DFT results

Formula & Symmetry & Theory & Bulk modulus [GPa] \\
\hline
W$_{12}$Te$_2$Se$_{11}$S$_{11}$ & P31m & r2SCAN+D4 & 50 \\